We ran optB88-vdW on PdIn2 (I4/mcm, no. 140) (ε_biax = -1.6% in the (100) plane) and found that its density of states within about 0.2 eV of the Fermi level is 0.388 states/eV per atom.
We ran hybrid DFT (HSE06) on Si4C3Ge (P-43m, no. 215) (ε_biax = -1.5% in the (001) plane) (remark: doubtful: the k-mesh, or the interpolation on it, may be too coarse) and found that its density of states within about 0.2 eV of the Fermi level is 0.068 states/eV per atom.
We ran r2SCAN+rVV10 on AgLaRu2Ge2 (P4mm, no. 99) and found that its density of states within about 0.2 eV of the Fermi level is 0.285 states/eV per atom.
When Cr2InB2 (Cmmm, no. 65) is calculated with DFT-PBEsol, the density of states within about 0.2 eV of the Fermi level is 0.715 states/eV per atom, the shear modulus (Hill average) is 97.47 GPa, the Young's modulus (Hill average) is 251.1 GPa, the Poisson's ratio (Hill average) is 0.288, the longitudinal speed of sound in a polycrystal is 6.581 km/s and the transverse speed of sound in a polycrystal is 3.591 km/s.
When Zr2Zn3Ge (Pmm2) is calculated with LDA (VWN), the density of states within about 0.2 eV of the Fermi level is 0.449 states/eV per atom.
We ran SCAN on LiZr3 (Pmmn, no. 59) and found that its density of states within about 0.2 eV of the Fermi level is 0.998 states/eV per atom.
When TiZrNi (I4mm, no. 107) is calculated with vdW-DF3-opt2, the density of states within about 0.2 eV of the Fermi level is 1.115 states/eV per atom and the mean Fermi velocity is 2.446 10⁵ m/s.
When Pt3Cd (Pm-3m) is calculated with hybrid DFT (HSE06) (remark: doubtful), the density of states within about 0.2 eV of the Fermi level is 0.776 states/eV per atom and the mean Fermi velocity is 4.990 10⁵ m/s.